Relaxed structures from a DFT study of these cases:
- an O vacancy with 2 N in place of 2 O beside it near the interface of Al2O3 on GaN(0001)
- an O vacancy near the interface of Al2O3 on GaN(0001)

They can include metastable forms and reference structures, such as a clean host or a free molecule. Learned potentials proposed many of the starting structures, and made any amorphous part.

A periodic cell (Al52Ga75H4N77O76, charge -1, net moment 1 μB), relaxed in r2SCAN:
284
Lattice="11.4785 0 0 -0.4415 11.47 0 -0.3313 -0.3754 23.6772" pbc="T T T"
N 7.864 5.504 0.045
N 0.804 10.1 0.046
N 8.745 2.464 0.128
N 2.536 4.02 0.059
N 10.957 4.798 0.114
N 6.539 0.18 0.233
N 0.339 1.698 0.19
N 4.755 6.272 0.165
N 6.965 8.565 0.152
N 3.906 9.373 0.172
N 1.685 7.073 0.253
N 10.042 7.845 0.317
N 9.151 10.904 0.291
Ga 5.157 1.494 0.669
Ga 2.164 2.213 0.683
Ga 7.357 3.747 0.679
Ga 4.312 4.475 0.74
Ga 2.551 10.634 0.739
Ga 10.481 3.025 0.764
Ga 1.23 5.247 0.783
Ga 9.581 6.01 0.8
Ga 6.557 6.759 0.767
Ga 3.484 7.582 0.805
Ga 0.345 8.369 0.834
Ga 5.664 9.833 0.818
Ga 10.969 11.346 0.793
Ga 8.296 0.74 0.855
Ga 8.68 9.098 0.889
N 5.176 1.446 2.666
N 2.103 2.208 2.664
N 10.493 2.978 2.72
N 7.386 3.734 2.681
N 4.298 4.494 2.711
N 1.218 5.267 2.736
N 6.519 6.791 2.731
N 3.428 7.566 2.749
N 2.532 10.624 2.709
N 10.944 11.378 2.739
N 8.276 0.696 2.784
N 9.6 6.018 2.756
N 0.344 8.335 2.772
N 8.709 9.096 2.813
N 5.637 9.857 2.76
Ga 3.418 0.94 3.333
Ga 0.345 1.701 3.35
Ga 5.628 3.22 3.33
Ga 6.494 0.186 3.365
Ga 8.716 2.491 3.366
Ga 2.538 3.98 3.353
Ga 10.932 4.754 3.382
Ga 7.826 5.504 3.361
Ga 4.751 6.275 3.353
Ga 1.663 7.045 3.386
Ga 10.046 7.806 3.386
Ga 6.942 8.569 3.405
Ga 3.857 9.358 3.367
Ga 0.786 10.116 3.399
Ga 9.169 10.887 3.395
N 6.495 0.173 5.317
N 3.399 0.93 5.295
N 0.326 1.687 5.31
N 8.716 2.469 5.322
N 5.621 3.223 5.296
N 2.519 3.979 5.317
N 10.916 4.747 5.338
N 7.818 5.514 5.315
N 4.735 6.286 5.311
N 1.639 7.039 5.337
N 10.035 7.804 5.338
N 3.843 9.35 5.321
N 0.761 10.101 5.344
N 9.164 10.873 5.343
N 6.94 8.577 5.35
Ga 8.27 0.676 5.949
Ga 5.159 1.443 5.936
Ga 4.292 4.499 5.932
Ga 3.407 7.56 5.95
Ga 11.367 -0.089 5.991
Ga 2.08 2.195 5.967
Ga 10.486 2.955 5.968
Ga 7.384 3.735 5.956
Ga 1.2 5.255 5.98
Ga 9.578 6.021 5.963
Ga 6.5 6.788 5.965
Ga 0.316 8.316 5.983
Ga 8.716 9.085 5.976
Ga 5.608 9.857 5.96
Ga 2.521 10.622 5.971
N -0.112 -0.107 7.947
N 8.271 0.657 7.896
N 5.138 1.437 7.879
N 2.063 2.186 7.928
N 10.487 2.933 7.923
N 7.384 3.732 7.91
N 4.284 4.508 7.882
N 1.177 5.247 7.946
N 9.551 6.015 7.911
N 6.491 6.799 7.916
N 3.387 7.563 7.896
N 0.299 8.304 7.935
N 8.716 9.078 7.926
N 5.594 9.858 7.909
N 2.497 10.614 7.921
Ga 6.489 0.19 8.512
Ga 8.71 2.436 8.536
Ga 5.604 3.215 8.498
Ga 2.535 3.967 8.532
Ga 4.714 6.303 8.526
Ga 6.937 8.596 8.538
Ga 3.387 0.916 8.576
Ga 0.315 1.657 8.627
Ga 10.851 4.736 8.551
Ga 7.795 5.521 8.588
Ga 1.636 7.049 8.568
Ga 10.016 7.776 8.589
Ga 3.819 9.342 8.551
Ga 0.751 10.071 8.61
Ga 9.156 10.861 8.581
N 6.479 0.235 10.438
N 5.599 3.211 10.426
N 3.362 0.912 10.534
N 8.711 2.428 10.468
N 2.561 3.963 10.49
N 10.792 4.726 10.497
N 4.702 6.322 10.466
N 1.625 7.019 10.527
N 9.991 7.74 10.536
N 6.923 8.637 10.483
N 3.801 9.361 10.493
N 9.167 10.851 10.528
N 0.31 1.618 10.627
N 7.738 5.529 10.567
N 0.752 10.009 10.571
Ga 1.157 5.203 10.945
Ga 4.345 4.529 11.05
Ga 5.575 9.937 11.01
Ga 5.135 1.46 11.109
Ga 10.443 2.923 11.137
Ga 7.361 3.688 11.056
Ga 6.42 6.865 11.137
Ga 8.707 9.082 11.135
Ga 8.246 0.651 11.176
Ga 2.084 2.206 11.201
Ga 3.389 7.574 11.247
Ga 0.269 8.22 11.229
Ga 2.485 10.597 11.213
Ga 9.488 6.005 11.298
Ga -0.566 11.249 11.293
H 8.269 0.559 12.707
O 0.827 4.998 12.711
O 4.964 4.632 12.828
O 5.326 10.238 12.824
O 7.353 3.221 12.858
O 6.378 7.442 12.943
O 4.914 1.641 12.969
O 1.871 2.506 13.034
O 8.905 8.896 12.971
O 10.392 2.947 13.076
O 0.066 7.821 13.082
O -0.366 10.652 13.087
O 2.478 10.867 13.09
O 8.949 6.073 13.162
Al 5.686 3.133 13.709
Al 0.477 3.624 13.78
Al 0.855 6.388 13.823
Al 8.059 7.56 13.774
Al 5.496 8.805 13.829
Al 4.553 -0.17 13.904
Al 8.766 2.866 13.903
Al 10.471 9.098 14.087
Al 4.088 5.466 14.162
Al 1.033 10.96 14.256
N 2.516 6.275 14.394
Al 2.791 2.405 14.567
O 8.726 1.307 14.785
O -0.24 5.231 14.835
O 4.091 3.622 14.858
O 4.302 9.518 14.911
Al 9.419 5.708 14.972
O 6.893 8.557 14.983
O 5.69 0.464 15.107
O 9.598 7.614 15.108
O 0.517 0.687 15.222
O 3.274 0.797 15.16
O 6.664 2.972 15.243
O 8.977 4.003 15.182
O 0.656 9.453 15.163
O 1.326 3.122 15.331
O 9.414 10.218 15.251
Al 10.22 0.464 15.4
Al 7.145 1.178 15.675
O 7.599 5.971 15.676
N 4.825 6.135 15.691
Al 7.963 9.591 16.051
Al 2.872 6.596 16.18
Al 6.317 7.119 16.206
Al 7.492 4.225 16.313
Al 4.635 0.988 16.534
Al 4.456 4.331 16.625
Al 0.105 5.241 16.621
Al 4.157 9.321 16.636
O 7.329 11.089 16.649
Al 0.683 2.04 16.655
O 0.939 6.786 16.655
O 10.404 1.55 16.8
O 2.78 8.289 16.783
Al 1.007 8.691 16.758
O 9.902 5.829 16.959
Al 9.604 7.583 17.089
O 3.945 2.562 17.194
O 8.007 8.282 17.207
O 6.282 1.51 17.281
O 3.069 5.225 17.448
O 5.397 8.219 17.375
O 10.791 8.848 17.42
O 0.193 3.707 17.533
O 6.056 4.496 17.477
O 4.066 10.878 17.493
O 8.594 3.852 17.774
O 1.655 1.423 18.042
Al 9.597 2.473 18.037
Al 7.207 0.381 18.151
O 1.563 9.79 18.436
Al 9.119 5.347 18.731
O 8.578 1.2 18.789
Al 3.36 2.376 18.862
O 9.696 7.143 19.023
Al 5.077 7.718 19.049
Al 10.396 9.427 19.036
Al 1.644 -0.031 19.103
O -0.549 11.123 19.206
Al 5.921 4.635 19.259
Al 2.903 5.368 19.292
O 5.982 10.788 19.302
Al 0.373 3.521 19.399
O 2.194 3.665 19.444
O 4.655 6.035 19.378
O 1.615 6.671 19.446
O 8.788 10.143 19.413
Al 4.154 10.691 19.388
O 10.652 2.228 19.466
O 3.771 8.852 19.481
O 3.441 0.644 19.585
O 10.722 4.947 19.569
Al 1.944 8.473 19.635
Al 9.95 0.546 19.711
O 4.85 3.25 19.703
O 7.585 5.185 19.749
Al 7.204 9.639 19.837
Al -0.214 6.701 19.871
O 6.517 8.077 19.945
O 0.086 8.55 20.097
O 1.606 -0.281 21.11
O 0.554 3.615 21.339
O 3.042 5.192 21.292
O 3.997 10.656 21.343
O 9.384 0.659 21.434
O 6.751 2.07 21.37
Al 5.249 2.927 21.547
O 5.815 4.785 21.522
O 2.038 8.649 21.469
O 3.443 2.291 21.606
O 8.976 3.851 21.606
O 10.805 6.358 21.61
O 7.283 9.75 21.621
Al 3.169 0.48 21.667
Al 7.621 5.139 21.654
O 8.037 6.931 21.749
Al 2.27 3.662 21.812
O 4.845 7.654 21.753
O 10.054 9.288 21.807
Al 0.489 9.606 21.765
Al 8.364 2.141 21.92
Al 10.624 4.535 21.884
Al 6.642 8.077 21.884
Al 4.481 5.91 21.974
Al 3.671 9.015 21.98
Al 8.783 10.493 22.144
Al 9.635 7.556 22.168
H -0.018 1.308 22.846
H 6.241 -0.22 22.889
H 1.348 6.726 22.91
N 3.091 0.518 23.657
N 5.273 2.874 23.662

A periodic cell (Al52Ga75H4N77O76, charge -1, net moment 1 μB), relaxed in r2SCAN:
284
Lattice="11.4785 0 0 -0.4415 11.47 0 -0.3313 -0.3754 23.6772" pbc="T T T"
N 7.855 5.498 0.039
N 0.788 10.085 0.035
N 8.732 2.458 0.114
N 2.521 4.005 0.06
N 10.944 4.785 0.115
N 6.957 8.554 0.15
N 6.532 0.171 0.231
N 0.33 1.686 0.187
N 4.742 6.265 0.177
N 1.676 7.06 0.248
N 3.898 9.362 0.182
N 10.033 7.834 0.297
N 9.146 10.892 0.284
Ga 5.152 1.483 0.672
Ga 2.153 2.197 0.692
Ga 7.345 3.74 0.676
Ga 4.303 4.464 0.746
Ga 2.539 10.625 0.74
Ga 10.47 3.009 0.766
Ga 1.218 5.237 0.789
Ga 9.569 6.001 0.802
Ga 6.55 6.749 0.774
Ga 3.473 7.572 0.818
Ga 0.335 8.354 0.832
Ga 5.66 9.825 0.824
Ga 10.961 11.335 0.795
Ga 8.291 0.732 0.853
Ga 8.674 9.086 0.888
N 5.178 1.435 2.662
N 2.107 2.196 2.665
N 10.496 2.966 2.716
N 7.388 3.723 2.673
N 4.3 4.482 2.708
N 1.221 5.255 2.733
N 6.524 6.782 2.731
N 2.534 10.615 2.703
N 10.949 11.367 2.736
N 8.28 0.686 2.777
N 9.605 6.008 2.751
N 3.429 7.556 2.752
N 0.348 8.324 2.765
N 8.715 9.086 2.808
N 5.641 9.848 2.759
Ga 3.424 0.928 3.343
Ga 5.632 3.208 3.334
Ga 6.499 0.176 3.37
Ga 0.349 1.691 3.355
Ga 8.719 2.48 3.369
Ga 2.542 3.969 3.359
Ga 10.937 4.742 3.385
Ga 7.833 5.492 3.361
Ga 4.755 6.265 3.356
Ga 1.666 7.035 3.391
Ga 10.052 7.796 3.39
Ga 6.948 8.562 3.409
Ga 3.861 9.35 3.372
Ga 0.791 10.105 3.404
Ga 9.174 10.879 3.398
N 6.51 0.163 5.317
N 3.415 0.916 5.301
N 0.342 1.678 5.31
N 8.732 2.457 5.321
N 5.636 3.209 5.292
N 2.534 3.968 5.314
N 10.935 4.734 5.335
N 7.839 5.501 5.309
N 4.752 6.274 5.305
N 1.657 7.026 5.334
N 10.056 7.794 5.335
N 6.958 8.574 5.347
N 3.858 9.339 5.317
N 0.78 10.091 5.344
N 9.181 10.868 5.341
Ga 5.177 1.431 5.948
Ga 4.308 4.487 5.932
Ga 8.283 0.666 5.96
Ga 2.098 2.184 5.975
Ga 10.502 2.946 5.976
Ga 7.399 3.723 5.957
Ga 1.219 5.246 5.989
Ga 9.601 6.009 5.963
Ga 6.521 6.779 5.956
Ga 3.425 7.55 5.955
Ga 0.34 8.304 5.991
Ga 8.739 9.078 5.974
Ga 5.62 9.849 5.969
Ga 2.542 10.606 5.989
Ga 10.946 11.372 5.994
N -0.077 -0.112 7.944
N 8.289 0.649 7.905
N 5.166 1.426 7.888
N 2.091 2.175 7.931
N 10.51 2.927 7.93
N 7.406 3.72 7.905
N 4.309 4.493 7.871
N 1.209 5.239 7.949
N 9.593 6.002 7.906
N 6.534 6.795 7.893
N 3.42 7.545 7.889
N 0.343 8.292 7.936
N 8.759 9.076 7.918
N 5.612 9.849 7.911
N 2.534 10.592 7.936
Ga 6.506 0.172 8.539
Ga 8.731 2.43 8.545
Ga 5.624 3.209 8.506
Ga 2.564 3.959 8.54
Ga 4.757 6.29 8.516
Ga 6.972 8.597 8.515
Ga 3.415 0.901 8.585
Ga 0.342 1.652 8.633
Ga 10.892 4.728 8.565
Ga 7.831 5.512 8.568
Ga 1.684 7.038 8.598
Ga 10.06 7.768 8.579
Ga 3.849 9.305 8.597
Ga 0.783 10.061 8.619
Ga 9.192 10.864 8.578
N 5.622 3.209 10.431
N 4.79 6.298 10.42
N 6.99 8.653 10.443
N 6.494 0.212 10.471
N 3.391 0.892 10.536
N 8.733 2.427 10.48
N 2.592 3.954 10.495
N 10.848 4.717 10.519
N 7.805 5.515 10.533
N 1.69 7.006 10.544
N 10.053 7.736 10.524
N 3.84 9.289 10.535
N 9.221 10.877 10.521
N 0.339 1.623 10.628
N 0.787 10.003 10.577
Ga 7.381 3.694 11.049
Ga 1.206 5.205 10.973
Ga 5.61 9.894 11.048
Ga 5.156 1.463 11.135
Ga 10.467 2.917 11.15
Ga 4.377 4.537 11.054
Ga 6.502 6.865 11.078
Ga 8.775 9.099 11.083
Ga 8.271 0.642 11.178
Ga 2.12 2.195 11.198
Ga 0.337 8.206 11.229
Ga 2.537 10.56 11.214
Ga 9.536 6.004 11.267
Ga -0.507 11.259 11.309
Ga 3.491 7.482 11.415
H 8.291 0.575 12.711
O 0.931 5.023 12.77
O 6.596 7.481 12.837
O 7.309 3.321 12.864
O 4.786 4.692 12.896
O 9.096 9.001 12.913
O 5.341 10.1 12.867
O 4.889 1.712 12.965
O 1.852 2.476 13.035
O 10.387 2.989 13.095
O 9.03 6.154 13.132
O 0.179 7.87 13.118
O -0.245 10.744 13.121
O 2.539 10.838 13.08
Al 5.596 3.216 13.741
Al 3.983 6.137 13.707
Al 8.184 7.711 13.666
Al 0.501 3.622 13.79
Al 8.717 2.912 13.899
Al 0.883 6.407 13.88
Al 5.449 8.603 13.888
Al 4.16 11.127 13.901
Al 10.598 9.211 14.06
Al 1.155 11.081 14.335
Al 2.8 2.372 14.54
N 2.474 6.205 14.668
O 8.696 1.34 14.765
O -0.271 5.283 14.86
Al 9.379 5.76 14.904
N 5.139 6.961 14.88
O 7.054 8.739 14.857
O 4.264 9.551 14.945
O 4.163 3.43 14.989
O 5.615 0.49 15.088
O 9.631 7.65 15.106
O 3.129 0.711 15.173
O 6.702 2.982 15.216
O 8.963 4.064 15.167
O 0.709 9.548 15.228
O 9.49 10.291 15.233
O 0.499 0.751 15.264
O 1.353 3.132 15.345
Al 10.211 0.544 15.374
Al 7.086 1.21 15.639
O 7.547 6.003 15.686
Al 8.028 9.712 15.983
Al 6.533 7.4 16.128
Al 7.449 4.266 16.265
Al 2.478 6.54 16.402
Al 4.549 0.889 16.52
Al -0.073 5.218 16.649
Al 4.081 9.241 16.628
O 7.309 11.146 16.623
Al 0.649 2.046 16.669
Al 4.291 3.986 16.679
O 10.344 1.579 16.812
O 0.756 6.754 16.879
O 2.677 8.241 16.869
Al 0.949 8.874 16.863
O 9.768 5.859 16.987
Al 9.595 7.634 17.031
O 7.964 8.325 17.106
O 6.182 1.503 17.256
O 3.802 2.386 17.298
O 5.885 4.534 17.328
O 5.337 8.115 17.327
O 3.169 5.223 17.413
O 10.714 8.937 17.439
O 0.137 3.7 17.52
O 4.006 10.803 17.489
O 8.492 3.86 17.762
Al 9.507 2.483 18.039
Al 7.141 0.398 18.124
O 1.514 1.43 18.151
O 1.527 9.812 18.456
Al 9.055 5.387 18.704
O 8.497 1.213 18.794
Al 3.293 2.327 18.985
O 9.67 7.233 19.033
Al 5.062 7.698 19.034
Al 10.274 9.343 19.114
Al 1.544 -0.04 19.172
Al 5.876 4.644 19.151
Al 2.916 5.347 19.349
O 5.913 10.812 19.285
O -0.628 11.057 19.298
Al 0.321 3.511 19.376
O 2.153 3.689 19.408
O 4.642 6.026 19.388
O 8.686 10.15 19.385
Al 4.098 10.662 19.375
O 10.565 2.243 19.47
O 10.68 4.976 19.494
O 1.64 6.648 19.466
O 3.748 8.826 19.455
O 3.39 0.599 19.607
Al 1.935 8.454 19.644
Al 9.879 0.539 19.697
O 4.821 3.274 19.674
O 7.51 5.213 19.697
Al -0.221 6.69 19.846
O 6.486 8.101 19.928
Al 7.117 9.687 19.868
O 0.093 8.522 20.095
O 1.576 -0.289 21.133
O 6.725 2.079 21.348
O 0.523 3.63 21.313
O 3.04 5.165 21.302
O 3.977 10.63 21.34
O 9.335 0.65 21.425
O 3.404 2.288 21.546
Al 5.237 2.947 21.546
O 2.031 8.644 21.471
O 8.944 3.862 21.579
O 5.793 4.777 21.551
Al 7.584 5.135 21.643
O 10.778 6.336 21.584
O 7.236 9.759 21.639
Al 3.155 0.459 21.672
O 8.01 6.923 21.724
Al 2.233 3.656 21.833
O 4.828 7.642 21.75
O 10.015 9.271 21.757
Al 0.47 9.589 21.764
Al 8.337 2.141 21.908
Al 10.594 4.528 21.903
Al 6.621 8.071 21.887
Al 4.47 5.901 21.996
Al 3.658 9.002 22.001
Al 8.757 10.488 22.142
Al 9.613 7.537 22.151
H -0.024 1.291 22.843
H 6.234 -0.233 22.887
H 1.344 6.715 22.905
N 3.084 0.511 23.648
N 5.254 2.863 23.649

A periodic cell (Al52Ga75H4N77O76), relaxed in r2SCAN:
284
Lattice="11.4785 0 0 -0.4415 11.47 0 -0.3313 -0.3754 23.6772" pbc="T T T"
N 7.816 5.481 0.044
N 8.702 2.442 0.127
N 2.488 4.01 0.062
N 10.914 4.784 0.091
N 6.921 8.544 0.141
N 0.766 10.091 0.055
N 6.501 0.158 0.235
N 0.303 1.684 0.193
N 4.708 6.265 0.165
N 1.64 7.059 0.248
N 3.855 9.348 0.159
N 10.007 7.822 0.294
N 9.121 10.885 0.277
Ga 5.124 1.472 0.684
Ga 2.127 2.2 0.696
Ga 7.317 3.722 0.692
Ga 4.273 4.459 0.745
Ga 10.441 3.01 0.761
Ga 1.181 5.234 0.785
Ga 9.54 5.989 0.794
Ga 6.517 6.738 0.772
Ga 3.436 7.563 0.818
Ga 0.303 8.352 0.836
Ga 5.62 9.813 0.814
Ga 2.514 10.62 0.754
Ga 10.93 11.335 0.807
Ga 8.262 0.715 0.859
Ga 8.646 9.078 0.881
N 5.155 1.422 2.675
N 2.084 2.188 2.672
N 10.469 2.958 2.717
N 7.364 3.712 2.689
N 4.277 4.475 2.713
N 1.194 5.247 2.734
N 9.578 5.999 2.749
N 6.498 6.772 2.733
N 2.514 10.603 2.716
N 10.921 11.359 2.748
N 8.253 0.671 2.786
N 3.405 7.547 2.756
N 0.319 8.315 2.771
N 8.685 9.075 2.806
N 5.612 9.833 2.755
Ga 3.401 0.919 3.349
Ga 5.607 3.197 3.341
Ga 6.474 0.158 3.376
Ga 0.324 1.686 3.357
Ga 8.696 2.464 3.374
Ga 2.518 3.963 3.357
Ga 10.909 4.735 3.383
Ga 7.808 5.483 3.367
Ga 4.732 6.255 3.362
Ga 1.64 7.025 3.391
Ga 10.022 7.785 3.391
Ga 6.919 8.551 3.412
Ga 3.841 9.337 3.383
Ga 0.767 10.096 3.405
Ga 9.145 10.864 3.405
N 6.487 0.14 5.328
N 3.4 0.903 5.311
N 0.322 1.669 5.316
N 8.71 2.437 5.333
N 5.617 3.192 5.306
N 2.519 3.958 5.319
N 10.914 4.725 5.337
N 7.819 5.492 5.322
N 4.735 6.263 5.318
N 1.639 7.016 5.338
N 10.028 7.782 5.344
N 3.845 9.325 5.335
N 0.762 10.08 5.348
N 6.932 8.56 5.359
N 9.152 10.85 5.354
Ga 4.294 4.474 5.937
Ga 8.252 0.647 5.973
Ga 5.164 1.409 5.957
Ga 2.082 2.174 5.97
Ga 10.48 2.939 5.974
Ga 7.382 3.71 5.958
Ga 1.199 5.233 5.981
Ga 9.584 5.995 5.974
Ga 6.502 6.768 5.971
Ga 3.407 7.536 5.962
Ga 0.317 8.293 5.981
Ga 8.708 9.061 5.988
Ga 5.605 9.834 5.999
Ga 2.525 10.593 5.987
Ga 10.92 11.358 5.984
N 8.249 0.623 7.93
N 5.162 1.396 7.908
N 2.085 2.164 7.933
N 10.492 2.923 7.932
N 7.398 3.703 7.911
N 4.308 4.48 7.888
N 1.2 5.224 7.946
N 9.587 5.984 7.929
N 6.518 6.778 7.922
N 3.405 7.532 7.907
N 0.324 8.28 7.929
N 8.723 9.054 7.942
N 2.525 10.578 7.941
N -0.546 11.339 7.936
N 5.603 9.831 7.96
Ga 8.717 2.402 8.537
Ga 5.623 3.18 8.498
Ga 2.556 3.952 8.532
Ga 4.744 6.278 8.526
Ga 6.48 0.148 8.617
Ga 3.408 0.886 8.578
Ga 0.324 1.638 8.594
Ga 10.899 4.715 8.583
Ga 7.821 5.492 8.577
Ga 1.654 7.02 8.574
Ga 10.044 7.761 8.575
Ga 6.949 8.567 8.577
Ga 3.836 9.295 8.606
Ga 0.768 10.051 8.596
Ga 9.164 10.845 8.579
N 5.637 3.169 10.426
N 3.383 0.875 10.541
N 8.726 2.378 10.469
N 2.608 3.949 10.493
N 7.805 5.483 10.549
N 4.76 6.296 10.456
N 1.658 6.997 10.53
N 10.051 7.738 10.521
N 6.962 8.595 10.532
N 9.192 10.853 10.523
N 6.44 0.175 10.598
N 0.325 1.61 10.573
N 10.892 4.703 10.563
N 3.82 9.268 10.56
N 0.783 10.004 10.553
Ga 7.401 3.656 11.033
Ga 4.403 4.504 11.024
Ga 1.234 5.194 11.039
Ga 2.094 2.18 11.123
Ga 10.454 2.885 11.122
Ga 8.761 9.078 11.098
Ga 8.262 0.617 11.235
Ga 5.094 1.48 11.196
Ga 9.559 5.996 11.249
Ga 6.489 6.794 11.163
Ga 0.32 8.223 11.209
Ga 5.586 9.83 11.17
Ga 2.521 10.552 11.21
Ga -0.524 11.268 11.242
Ga 3.425 7.471 11.261
H 8.319 0.481 12.77
O 7.409 3.184 12.845
O 5.207 4.721 12.755
O 1.308 5.141 12.893
O 9.046 8.979 12.938
O 4.646 2.056 13.016
O 1.85 2.436 12.951
O 10.425 2.979 13.022
O 6.488 7.251 12.987
O 5.231 9.812 12.989
O 9.167 6.194 13.073
O 0.331 7.958 13.135
O -0.233 10.796 13.052
O 2.571 10.82 13.084
N 3.43 7.13 13.165
Al 5.789 3.273 13.678
Al 0.619 3.611 13.717
Al 1.624 6.764 13.652
Al 8.132 7.65 13.694
Al 8.83 3.116 13.924
Al 4.404 5.714 13.949
Al 5.155 8.255 14.05
Al 10.607 9.322 13.975
Al 4.138 10.854 14.026
Al 3.057 2.425 14.287
Al 1.167 11.217 14.258
O -0.351 4.682 14.716
O 8.735 1.571 14.835
O 4.103 3.941 14.839
Al 9.785 5.806 14.816
O 5.625 0.482 14.966
O 8.57 4.512 15.012
O 6.902 8.548 14.988
O 3.174 0.772 15.121
O 0.504 0.869 15.141
O 9.382 7.6 15.086
O 4.176 9.438 15.132
O 9.486 10.359 15.144
O 0.745 9.706 15.191
Al 10.223 0.633 15.346
O 6.572 3.053 15.286
O 1.602 3.178 15.273
O 1.709 6.214 15.392
N 4.923 6.686 15.432
Al 7.074 1.265 15.594
Al 8.002 9.721 15.872
Al 0.485 5.024 16.225
Al 3.195 6.641 16.294
Al 7.413 4.37 16.407
Al 4.555 0.893 16.47
Al 6.556 7.442 16.495
O 7.33 11.202 16.489
Al 0.799 2.097 16.583
O 10.548 6.067 16.61
Al 4.336 4.042 16.65
O 10.471 1.624 16.788
Al 0.98 9.155 16.83
Al 4.02 9.259 16.84
O 7.737 6.136 16.941
O 2.564 8.2 16.918
Al 9.492 7.487 16.999
O 6.17 1.449 17.214
O 3.841 2.433 17.166
O 8.036 8.593 17.2
O 10.796 8.781 17.345
O 5.868 4.435 17.434
O 3.189 5.242 17.411
O 0.39 3.73 17.452
O 3.952 10.871 17.528
O 5.296 8.219 17.555
O 8.63 3.852 17.666
Al 9.57 2.452 18.003
Al 7.175 0.357 18.05
O 1.646 1.419 18.061
O 1.509 9.883 18.43
O 8.534 1.185 18.721
Al 8.864 5.367 18.663
O 9.556 7.065 18.85
Al 3.273 2.328 18.872
Al 10.315 9.428 18.94
Al 1.568 0.024 19.172
Al 5.8 4.604 19.234
Al 4.997 7.713 19.242
O 5.944 10.781 19.24
O -0.608 11.119 19.151
Al 0.319 3.564 19.313
Al 2.85 5.355 19.328
O 1.53 6.636 19.303
O 10.625 2.231 19.42
O 2.162 3.679 19.403
O 10.576 4.913 19.447
O 4.58 6.02 19.427
O 8.751 10.155 19.432
Al 4.111 10.715 19.435
O 3.659 8.87 19.476
O 3.383 0.639 19.641
Al 1.822 8.447 19.598
Al 9.899 0.551 19.688
O 4.77 3.212 19.683
Al -0.351 6.638 19.727
O 7.448 5.094 19.753
Al 7.164 9.653 19.83
O 6.512 8.075 19.968
O -0.021 8.489 19.966
O 1.53 -0.276 21.117
O 0.503 3.651 21.278
O 2.952 5.212 21.292
O 9.343 0.658 21.411
O 6.69 2.048 21.365
O 1.933 8.636 21.427
O 3.941 10.636 21.353
O 5.724 4.751 21.548
O 10.725 6.332 21.507
O 3.375 2.299 21.615
Al 5.191 2.907 21.567
O 8.91 3.829 21.598
O 7.244 9.755 21.617
Al 3.116 0.483 21.692
Al 7.543 5.097 21.665
O 7.989 6.896 21.73
O 4.776 7.647 21.682
Al 2.196 3.668 21.825
O 10.032 9.264 21.789
Al 0.419 9.612 21.794
Al 8.306 2.124 21.922
Al 10.558 4.521 21.856
Al 6.613 8.072 21.891
Al 4.413 5.895 21.983
Al 3.578 8.996 21.976
Al 9.597 7.523 22.147
Al 8.758 10.485 22.128
H -0.052 1.288 22.849
H 6.206 -0.237 22.892
H 1.306 6.707 22.904
N 3.053 0.502 23.662
N 5.229 2.851 23.67
